Simulation summary

When an ultrathin sheet of MgSnGe$_{4}$O$_{6}$ is calculated with r2SCAN (remark: doubtful: the cell and its end members may not have kept one structure), the mixing energy relative to isostructural MgSn$_{5}$O$_{6}$ and MgGe$_{5}$O$_{6}$ sheets is -1.450 meV/atom.